Simulation summary

[r²SCAN] Mg₃Ag₄Zn₂In₂ (space group P3̄m1, #164): absorption cross section per particle volume (C_abs/V) for a small sphere immersed in water, 400 to 700 nm = 9.5 μm²/μm³, absorption cross section per particle volume (C_abs/V) for a small sphere immersed in water, 700 to 1350 nm = 3.9 μm²/μm³
[r²SCAN+rVV10] CaSn₂P₂ (space group R3̄m, #166): absorption cross section per particle volume (C_abs/V) for a small sphere immersed in water, 400 to 700 nm = 6.0 μm²/μm³, absorption cross section per particle volume (C_abs/V) for a small sphere immersed in water, 700 to 1350 nm = 2.2 μm²/μm³
[r²SCAN] NbAl (space group P4/mmm, #123): absorption cross section per particle volume (C_abs/V) for a small sphere immersed in water, 400 to 700 nm = 16 μm²/μm³, absorption cross section per particle volume (C_abs/V) for a small sphere immersed in water, 700 to 1350 nm = 5.1 μm²/μm³
[r²SCAN] MnNiCu₂ (space group I4/mmm, #139): absorption cross section per particle volume (C_abs/V) for a small sphere immersed in water, 400 to 700 nm = 14 μm²/μm³, absorption cross section per particle volume (C_abs/V) for a small sphere immersed in water, 700 to 1350 nm = 6.6 μm²/μm³
[r²SCAN] Sc₂IrGa₂ (space group P4/mbm, #127): absorption cross section per particle volume (C_abs/V) for a small sphere immersed in water, 400 to 700 nm = 15 μm²/μm³, absorption cross section per particle volume (C_abs/V) for a small sphere immersed in water, 700 to 1350 nm = 5.9 μm²/μm³
[r²SCAN] Pd₂Bi (space group Cmc2₁, #36): absorption cross section per particle volume (C_abs/V) for a small sphere immersed in water, 400 to 700 nm = 19 μm²/μm³, absorption cross section per particle volume (C_abs/V) for a small sphere immersed in water, 700 to 1350 nm = 4.4 μm²/μm³
[r²SCAN] Y₃Ag₂Al₉ (space group Immm, #71): absorption cross section per particle volume (C_abs/V) for a small sphere immersed in water, 400 to 700 nm = 11 μm²/μm³, absorption cross section per particle volume (C_abs/V) for a small sphere immersed in water, 700 to 1350 nm = 3.9 μm²/μm³
[r²SCAN+U] AgMn₇O₁₂ (space group Im3̄, #204): absorption cross section per particle volume (C_abs/V) for a small sphere immersed in water, 400 to 700 nm = 11 μm²/μm³, absorption cross section per particle volume (C_abs/V) for a small sphere immersed in water, 700 to 1350 nm = 12 μm²/μm³